The reaction S-H* + AlMe3 → S-AlMe2* + CH4 (first ligand exchange) on Ge(100)-(2×1) with 0.5 ML SH and 0.5 ML H, one of each per dimer, every SH on the same side of the dimer row (surface supercell of 1.28 nm²) was studied in transition-state theory on rev-vdW-DF2//r2SCAN+rVV10 (remark: r2SCAN+rVV10 missed its lab check on barriers), where its log10 r (r in s⁻¹ per free site), from the gas phase at 1 Torr and 100 °C equals 1.5, its log10 r (r in s⁻¹ per free site), from the gas phase at 1 Torr and 200 °C equals 1.0, its log10 r (r in s⁻¹ per free site), from the gas phase at 1 Torr and 300 °C equals 0.7, its log10 r (r in s⁻¹ per free site), from the gas phase at 1 Torr and 400 °C equals 0.6, its log10 of the rate constant in s⁻¹ from the adsorbed state at 100 °C equals 6.2 and its log10 of the rate constant in s⁻¹ from the adsorbed state at 200 °C equals 7.6.

Within r2SCAN meta-GGA, a Ga atom (bonded to 4 O; 3.09 Å from the defect) at interstitial H (charge +1; as a hydroxyl; nearest metals In at 2.5 Å, Ga at 2.5 Å, Ga at 2.7 Å, Ga at 3.1 Å and Ga at 3.1 Å) in amorphous In-Ga-O with In:Ga = 1:1 (remark: such values missed their lab check; a learned potential made the glass; includes a lasting rearrangement of the glass) is found to have a NQCC C_Q for Ga-71 of 17.4 MHz and a quadrupolar asymmetry of 0.55.

Within rev-vdW-DF2, SiH<sub>3</sub>CH<sub>3</sub> on Si-terminated CoSi<sub>2</sub>(111) with 0.7 iPr-DAD nm⁻² preadsorbed (1.49 nm² cell, iPr-dad: 1,4-diisopropyl-1,4-diazabutadiene) is found to have a q<sub>ads</sub> (Bader) of -0.04 e, a work function change upon adsorption, ΔΦ of 0.06 eV and a highest harmonic vibrational frequency of the adsorbate of 3017 cm^-1.

A Ga atom (bonded to 4 O; 2.86 Å from the defect) at interstitial H (charge -1; as H on metal; nearest metals Zn at 1.7 Å, Zn at 1.7 Å, Ga at 2.9 Å, Zn at 3.2 Å and Zn at 3.2 Å) in amorphous Ga-Zn-O with Ga:Zn = 1:5 was studied in HSE06 on r2SCAN geometries (remark: such values missed their lab check; a learned potential made the glass; usually not the lowest form at this charge; the sign means little, as η is near 1), where its NQCC C_Q for Ga-71 equals 16.0 MHz.

Ti substituting for Si paired with Be substituting for Si in 4H-silicon carbide (4H polytype, charge -1, spin 1/2, on the hexagonal site of Si and the quasi-cubic site of Si, about C1 symmetry, nucleus: Si with 4 C at 1.86 to 1.90 Å, 1.86 Å from the atom with the most spin, the 3rd highest in isotropic coupling's size of 3 such) was studied in r2SCAN on HSE06 geometries (remark: the isotropic part lacks core polarization), where its isotropic hyperfine constant a(²⁹Si) equals 23.1 MHz and its silicon-29 dipolar hyperfine coupling constant (A∥ − A<sub>iso</sub>)/2 equals 0.58 MHz.

vacancy-compensated Al-doped Pca2₁ ZrO<sub>2</sub>, Al on 12.5% of cation sites and vacancies on 3.12% of O sites ((111) film, +2% epitaxial strain, one Zr<sub>28</sub>Al<sub>4</sub>O<sub>62</sub> SQS supercell) was studied in r2SCAN+rVV10 (remark: the polar phase is strongly distorted), where its cell volume divided by the number of cation sites equals 33.88 Å³, its mean polar displacement of the anions from their fluorite sites equals 0.160 Å and its average in-plane normal stress, (σ<sub>1</sub> + σ<sub>2</sub>)/2, tension positive equals 3.8 GPa.

Within HSE06-D3(BJ)//r2SCAN+rVV10, the reaction Hf* + en(g) → Hf(en)* (en = ethylenediamine) at a top Hf atom (originally bonded to 6 F) on HfF4(100) (1.52 nm² cell) (remark: not checked against measurements) is found to have a reaction energy ΔE for taking up the ligand of -2.79 eV.

Within r2SCAN+rVV10 on r2SCAN geometries, one Sc atom dissolved in the fluorosilicate dielectric (SiOF) with 7% F (charge state 0, averaged over the lowest-energy site in each cell) (remark: not checked against measurements; the glass is a bond-switching model) is found to have an E<sub>sol</sub> (ref. bulk Sc) of 0.73 eV and a solution energy referenced to the isolated Sc atom of -3.47 eV.

Within r2SCAN+rVV10, a short-circuited metal-insulator-metal stack (metal: Mo(110), insulator: wurtzite Al<sub>0.67</sub>Sc<sub>0.33</sub>N(0001)) (8 cation planes thick, ordered alloy with zigzag chains of the rarer cation, bcc Mo strained to fit the film, abrupt single-domain model, with Sc in place of all the outermost cations at its top interface, polarized toward the top interface, planes counted from the interface that the polarization points away from) (remark: not checked against measurements) is found to have a local cation–anion polar displacement normal to the interface at cation plane 1 of 0.56 Å, a local cation–anion polar displacement normal to the interface at cation plane 2 of 0.53 Å, a local cation–anion polar displacement normal to the interface at cation plane 3 of 0.54 Å, a local cation–anion polar displacement normal to the interface at cation plane 4 of 0.55 Å, a local cation–anion polar displacement normal to the interface at cation plane 5 of 0.54 Å and a local cation–anion polar displacement normal to the interface at cation plane 6 of 0.53 Å.

Within LAK on r2SCAN geometries, an O atom (bonded to 1 Ga and 2 Zn; 3.27 Å from the defect) at an O vacancy (charge 0; the missing O was bonded to 2 Ga and 1 Zn; nearest metals Zn at 1.4 Å, Ga at 1.7 Å, Ga at 3.0 Å, Ga at 3.1 Å and Ga at 3.4 Å) in amorphous Ga-Zn-O with Ga:Zn = 1:1 (remark: such values missed their lab check; a learned potential made the glass) is found to have a ¹⁷O quadrupolar coupling constant C_Q of 4.47 MHz.

A C atom (in C9H24N3Ti; bonded to 3 H and C; one of 3 alike) of the adsorbed product of the step O-H* + Ti(NEtMe)4 → O-Ti(NEtMe)3* + HNEtMe on hydroxyl-covered anatase TiO<sub>2</sub>(001) with a terminal OH density of 4.7 × 10¹⁴ cm⁻² (surface coverage 0.78 nm⁻²) was studied in HSE06 ΔSCF on r2SCAN+rVV10 geometries (remark: its lab check passed, but had no case like this; the real surface's full reconstruction is left out; the product may have lower forms), where its BE(C 1s) relative to E<sub>vac</sub> of the surface prior to adsorption (single-line experimental calibration) equals 289.82 eV.

Within r2SCAN-D4//ωB97X-D3(BJ), the gas-phase protolysis MoBr4 + HCOOH → Mo(HCOO)Br3 + HBr (remark: the same calculation in ωB97M-V missed its lab check on transition metals' reaction enthalpies) is found to have a ΔH<sub>r</sub>(T = 298 K) of 22.1 kJ/mol.